DFT results

| Crystal | Symmetry | Case | Theory | Frequency of the lowest Γ-point optical mode (negative values denote imaginary frequencies) [cm-1] |
|---|---|---|---|---|
| VW | Fd-3m | -0.75% biaxial strain in the (111) plane | r2SCAN meta-GGA | 193.3 |